DFT results

1. Sr4MnRuO8 [#65]: r2SCAN+U ΔE_f -2.6 eV per atom
2. CaCu2Si2 [#139]: r2SCAN single-axis rms displacement u_rms (Ca, 0 K) 0.048 Å, single-axis rms displacement u_rms (Cu, 0 K) 0.045 Å, single-axis rms displacement u_rms (Si, 0 K) 0.049 Å
3. Tb3FeAlS7 [#173]: r2SCAN average self-force constant of Tb 117 N/m, average self-force constant of Fe 71 N/m, average self-force constant of Al 221 N/m, average self-force constant of S 126 N/m
4. Li2BaSi [#59], electron carriers: r2SCAN + SOC (remark: The undoped crystal's own electrons and holes change the coefficient by 10 μV/K or more up to 10²⁰ per cm³ at 300 K, up to 10²⁰ at 600 K and up to 10²⁰ at 900 K, and the second set's often at heavier doping and lower temperature too. Those values, of which some even have their sign reversed, hang on the overlap, and on giving electrons and holes the same relaxation time. r2SCAN can close a real gap. HSE06 gives these bands no gap) S at carrier concentration 1e+18 cm⁻³ and T = 300 K 13 uV/K, S at carrier concentration 1e+19 cm⁻³ and T = 300 K 12 uV/K, S at carrier concentration 1e+20 cm⁻³ and T = 300 K -1 uV/K, S at carrier concentration 1e+21 cm⁻³ and T = 300 K -21 uV/K